Computed values

According to DFT-r2SCAN, HfMg5Pt6 (space group Cmmm) has a mean Mg Bader volume of 5.2 Å3, a mean Hf Bader volume of 12.1 Å3 and a mean Pt Bader volume of 25.6 Å3.

According to DFT-r2SCAN, As4Mg (space group P4_12_12) has a mean Mg Bader volume of 6.7 Å3 and a mean As Bader volume of 27.7 Å3.

According to DFT-r2SCAN, Cr3Nb2Si (space group R-3m) has a mean Nb Bader volume of 14.7 Å3, a mean Cr Bader volume of 12.3 Å3 and a mean Si Bader volume of 15.8 Å3.

According to DFT-r2SCAN, AlAu4LaSc2 (space group R-3m) has a mean La Bader volume of 23.2 Å3, a mean Sc Bader volume of 11.1 Å3, a mean Au Bader volume of 28.4 Å3 and a mean Al Bader volume of 10.4 Å3.

According to DFT-r2SCAN, Ag3Ga4La2Zn (space group P-4m2) has a mean La Bader volume of 23.3 Å3, a mean Ag Bader volume of 22.4 Å3, a mean Zn Bader volume of 17.9 Å3 and a mean Ga Bader volume of 19.1 Å3.

At the r²SCAN+rVV10 level, PdSbSr2 (space group P2_1/m) shows a mean Sr Bader volume of 21.9 Å3, a mean Pd Bader volume of 36.1 Å3 and a mean Sb Bader volume of 43.5 Å3.

At the r²SCAN+U level, CaMn2O10P2 (space group Fddd) shows a mean Ca Bader volume of 11.9 Å3, a mean Mn Bader volume of 6.8 Å3, a mean P Bader volume of 2.7 Å3 and a mean O Bader volume of 12.7 Å3.

According to DFT-r2SCAN, As2W (space group C2/m) has a mean W Bader volume of 14.7 Å3 and a mean As Bader volume of 18.2 Å3.

At the r²SCAN+rVV10 level, Ag3AuBa2Sb4 (space group P-4m2) shows a mean Ba Bader volume of 27.5 Å3, a mean Ag Bader volume of 22.3 Å3, a mean Au Bader volume of 26.0 Å3 and a mean Sb Bader volume of 29.7 Å3.

At the DFT-r2SCAN level, C2LaRh (space group Amm2) shows a mean La Bader volume of 19.6 Å3, a mean Rh Bader volume of 18.4 Å3 and a mean C Bader volume of 11.1 Å3.

At the DFT-r2SCAN level, Ag2AuBaIn (space group Imm2) shows a mean Ba Bader volume of 27.2 Å3, a mean Ag Bader volume of 23.8 Å3, a mean Au Bader volume of 28.4 Å3 and a mean In Bader volume of 23.9 Å3.

At the DFT-r2SCAN level, CuMn2Pd6 (space group Fmmm) shows a mean Mn Bader volume of 10.6 Å3, a mean Pd Bader volume of 16.2 Å3 and a mean Cu Bader volume of 11.5 Å3.

At the DFT-r2SCAN level, Pd13Zn2 (space group P-1) shows a mean Pd Bader volume of 15.3 Å3 and a mean Zn Bader volume of 11.2 Å3.

According to DFT-r2SCAN, CaSi3SrZn (space group Fmmm) has a mean Sr Bader volume of 18.9 Å3, a mean Ca Bader volume of 15.0 Å3, a mean Zn Bader volume of 20.9 Å3 and a mean Si Bader volume of 25.7 Å3.

At the r²SCAN+U level, FeOsO4 (space group I41md) shows a mean Fe Bader volume of 7.6 Å3, a mean Os Bader volume of 10.6 Å3 and a mean O Bader volume of 11.4 Å3.

At the DFT-r2SCAN level, Fe2Ni3Pt3 (space group Pmmm) shows a mean Fe Bader volume of 9.8 Å3, a mean Ni Bader volume of 10.7 Å3 and a mean Pt Bader volume of 17.2 Å3.

At the r²SCAN+rVV10 level, HfP2S7 (space group Fddd) shows a mean Hf Bader volume of 12.4 Å3, a mean P Bader volume of 9.9 Å3 and a mean S Bader volume of 27.3 Å3.

At the r²SCAN+rVV10 level, C16H16N2O (space group P-1) shows a mean C Bader volume of 10.1 Å3, a mean H Bader volume of 6.4 Å3, a mean O Bader volume of 16.0 Å3 and a mean N Bader volume of 10.0 Å3.

At the DFT-r2SCAN level, Ga3Ni4Si (space group R3) shows a mean Ni Bader volume of 11.9 Å3, a mean Ga Bader volume of 11.8 Å3 and a mean Si Bader volume of 12.2 Å3.

At the DFT-r2SCAN level, ordered CaAuIn1.5Ga0.5 (space group Cm) shows a mean Ca Bader volume of 14.4 Å3, a mean Au Bader volume of 28.2 Å3, a mean In Bader volume of 25.2 Å3 and a mean Ga Bader volume of 20.0 Å3.

According to DFT-r2SCAN, ordered ScSe0.25S0.75 (space group Cmmm) has a mean Sc Bader volume of 10.9 Å3, a mean Se Bader volume of 28.3 Å3 and a mean S Bader volume of 24.9 Å3.

According to DFT-r2SCAN, Fe7Ni3 (space group C2/m) has a mean Fe Bader volume of 11.2 Å3 and a mean Ni Bader volume of 12.2 Å3.

According to DFT-r2SCAN, As2Pd7SnTe2 (space group I4/mmm) has a mean Pd Bader volume of 17.5 Å3, a mean Sn Bader volume of 15.8 Å3, a mean As Bader volume of 19.8 Å3 and a mean Te Bader volume of 26.9 Å3.

According to r²SCAN+U+rVV10, Cs2KCrCl6 (space group Fm-3m) has a mean Cs Bader volume of 38.6 Å3, a mean K Bader volume of 18.8 Å3, a mean Cr Bader volume of 9.0 Å3 and a mean Cl Bader volume of 31.7 Å3.